Calculated properties

- PbLa$_3$Te$_4$ in #65: HSE06 hybrid DFT calculated band gap 0.0 eV